DFT results

According to PBEsol+D3(BJ), the (001) surface of NaHg in Cmcm (8.0 Å film) has a work function of 3.02 eV.